Calculated properties

With r²SCAN, we obtain for cleavage along a (100) plane doped with Cu at Ti sites in cubic TiN (titanium nitride) (Fm-3m) (2.79 Cu per nm² or 1 per 4 primitive cells of the plane, neutral cell, cut between atomic planes 2.12 Å apart, with Ti and N outermost on both sides) (remark: not checked against measurements) a change in the relaxed work of separation per Cu atom (its segregation energy from the crystal to the new surface, negative if it embrittles) of -0.51 eV, a relative change in the relaxed work of separation (from the pure crystal's) of -7.7 % and a relaxed work of separation (both faces together) of 2.73 J/m².